Calculated properties

| crystal | space group | functional | enthalpy of formation [eV per atom] |
|---|---|---|---|
| RaBe2As2 | I4/mmm | r2SCAN | -0.71 |